Calculated properties

formula & case & method & remark & result \\
\hline
a-InGaZnO (In:Ga:Zn = 2:2:1) & O atom (bonded to 1 In and 2 Ga; 3.66 Å from the defect) at interstitial H (charge -1; as a hydroxyl; nearest metals Ga at 2.4 Å, Zn at 2.4 Å, Ga at 2.6 Å, In at 2.8 Å and Zn at 2.9 Å) & r2SCAN & such values missed their lab check; a learned potential made the glass; it may ionize in a larger cell; metals trap two of the electrons, and in HSE06 such forms are almost never as stable as charge +1 & C_Q(¹⁷O) 4.29 MHz; EFG asymmetry parameter η 0.83 \\
low-density amorphous structure of InGaZnO$_{4}$ at 5.53 grams per cubic centimetre & O atom (bonded to 1 In, 2 Ga and 1 Zn; 3.12 Å from the defect) at interstitial H (charge -1; as H on metal; nearest metals In at 1.9 Å, In at 2.0 Å, Zn at 2.2 Å, Ga at 3.2 Å and Zn at 3.3 Å) & r2SCAN & such values missed their lab check; a learned potential made the glass; usually not the lowest form at this charge & C_Q(¹⁷O) 2.36 MHz; EFG asymmetry parameter η 0.21 \\
a-InGaZnO (In:Ga:Zn = 4:2:3) & O atom (bonded to 2 In and 2 Zn; 2.68 Å from the defect) at an O vacancy (charge +2; the missing O was bonded to 2 In and 1 Ga; nearest metals In at 2.3 Å, In at 2.3 Å, Ga at 2.4 Å, Zn at 2.6 Å and Zn at 3.4 Å) & LAK on r2SCAN geometries & such values missed their lab check; a learned potential made the glass; the sign means little, as η is near 1 & C_Q(¹⁷O) -2.72 MHz \\
amorphous In-Ga-Zn oxide (In:Ga:Zn = 1:2:1) & O atom (bonded to 3 Ga; 2.62 Å from the defect) at interstitial H (charge +1; as a hydroxyl; nearest metals Ga at 2.4 Å, Ga at 2.4 Å, Zn at 2.4 Å, Ga at 2.7 Å and Zn at 2.8 Å) & HSE06 on r2SCAN geometries & such values missed their lab check; a learned potential made the glass & C_Q(¹⁷O) 4.62 MHz \\
amorphous In-Ga mixed oxide with a molar In-to-Ga ratio of 1:1 & O atom (bonded to 4 In; 2.51 Å from the defect) at an O vacancy holding one H (charge -1; as H on metal; the missing O was bonded to 4 In; nearest metals In at 2.1 Å, In at 2.3 Å, In at 2.3 Å, In at 2.6 Å and Ga at 3.1 Å) & LAK on r2SCAN geometries & such values missed their lab check; a learned potential made the glass; it may ionize in a larger cell; metals trap two of the electrons, and in HSE06 such forms are almost never as stable as charge +1 & C_Q(¹⁷O) -2.97 MHz \\
amorphous In-Zn oxide (In:Zn = 2:1) & O atom (bonded to 4 In at 2.09 to 2.23 Å), defect-free, quenched sample 2 & LAK on r2SCAN geometries & such values missed their lab check; a learned potential made the glass & C_Q(¹⁷O) 1.38 MHz \\
a-InGaZnO (In:Ga:Zn = 10:1:1) & O atom (bonded to 3 In at 2.03 to 2.16 Å), defect-free, quenched sample 2 & r2SCAN & such values missed their lab check; a learned potential made the glass & C_Q(¹⁷O) 5.13 MHz; EFG asymmetry parameter η 0.42 \\
amorphous-phase Ga$_{2}$O$_{3}$ & O atom (bonded to 3 Ga; 2.89 Å from the defect) at an O vacancy holding one H (charge +1; as H on metal; the missing O was bonded to 3 Ga; nearest metals Ga at 1.9 Å, Ga at 2.2 Å, Ga at 2.3 Å, Ga at 3.3 Å and Ga at 3.7 Å) & r2SCAN & such values missed their lab check; a learned potential made the glass & C_Q(¹⁷O) 5.55 MHz; EFG asymmetry parameter η 0.78 \\
amorphous In-Zn oxide (In:Zn = 1:2) & O atom (bonded to 1 In and 3 Zn; 3.37 Å from the defect) at an O vacancy (charge 0; the missing O was bonded to 2 In and 2 Zn; nearest metals In at 2.0 Å, Zn at 2.0 Å, Zn at 2.1 Å, In at 2.4 Å and Zn at 3.4 Å) & r2SCAN & such values missed their lab check; a learned potential made the glass; it may ionize in a larger cell & C_Q(¹⁷O) 1.40 MHz; EFG asymmetry parameter η 0.77 \\
amorphous Ga-Zn mixed oxide with a molar Ga-to-Zn ratio of 2:1 & O atom (bonded to 1 Ga and 2 Zn; 3.25 Å from the defect) at an O vacancy (charge +2; the missing O was bonded to 1 Ga and 2 Zn; nearest metals Ga at 1.9 Å, Zn at 2.9 Å, Ga at 2.9 Å, Zn at 3.0 Å and Zn at 3.1 Å) & HSE06 on r2SCAN geometries & such values missed their lab check; a learned potential made the glass & C_Q(¹⁷O) 3.95 MHz \\
a-InGaZnO (In:Ga:Zn = 2:1:1) & O atom (bonded to 2 In and 1 Ga; to 2 In, 1 Ga and 1 Zn without the defect; 3.91 Å from the defect) at interstitial H (charge +1; as a hydroxyl; nearest metals Zn at 2.4 Å, In at 2.6 Å, Zn at 2.6 Å, Ga at 2.7 Å and In at 2.8 Å) & LAK on r2SCAN geometries & such values missed their lab check; a learned potential made the glass; includes a lasting rearrangement of the glass & C_Q(¹⁷O) 3.77 MHz \\
amorphous In-Zn mixed oxide with a molar In-to-Zn ratio of 1:1 & O atom (bonded to 2 In and 2 Zn; 2.54 Å from the defect) at an O vacancy holding one H (charge +1; as H on metal; the missing O was bonded to 4 In; nearest metals In at 2.1 Å, In at 2.2 Å, In at 2.2 Å, In at 2.4 Å and Zn at 3.5 Å) & r2SCAN & such values missed their lab check; a learned potential made the glass & C_Q(¹⁷O) -1.78 MHz; EFG asymmetry parameter η 0.78 \\
amorphous In-Ga-Zn oxide (In:Ga:Zn = 1:3:6) & O atom (bonded to 1 In, 1 Ga and 1 Zn; 2.83 Å from the defect) at an O vacancy (charge 0; the missing O was bonded to 1 Ga and 2 Zn; nearest metals Zn at 1.6 Å, Ga at 1.6 Å, Zn at 2.2 Å, Zn at 2.6 Å and Ga at 3.3 Å) & HSE06 on r2SCAN geometries & such values missed their lab check; a learned potential made the glass & C_Q(¹⁷O) 4.64 MHz \\
a-InGaZnO (In:Ga:Zn = 4:1:1) & O atom (bonded to 3 In; 2.58 Å from the defect) at interstitial H (charge -1; as H on metal; nearest metals In at 1.8 Å, In at 2.0 Å, In at 2.4 Å, In at 3.2 Å and In at 3.6 Å) & HSE06 on r2SCAN geometries & such values missed their lab check; a learned potential made the glass; the structure isn't a minimum in HSE06; usually not the lowest form at this charge; includes a lasting rearrangement of the glass; the sign means little, as η is near 1 & C_Q(¹⁷O) 4.82 MHz \\
amorphous In-Zn mixed oxide with a molar In-to-Zn ratio of 1:3 & O atom (bonded to 1 In and 3 Zn at 1.96 to 2.12 Å), defect-free, quenched sample 2 & HSE06 on r2SCAN geometries & such values missed their lab check; a learned potential made the glass & C_Q(¹⁷O) 3.19 MHz \\
a-InGaZnO (In:Ga:Zn = 3:1:2) & O atom (bonded to 2 In and 1 Ga; 3.94 Å from the defect) at an O vacancy (charge +2; the missing O was bonded to 3 In and 1 Zn; nearest metals Zn at 1.9 Å, In at 1.9 Å, In at 2.6 Å, In at 2.9 Å and In at 3.0 Å) & HSE06 on r2SCAN geometries & such values missed their lab check; a learned potential made the glass & C_Q(¹⁷O) 5.94 MHz \\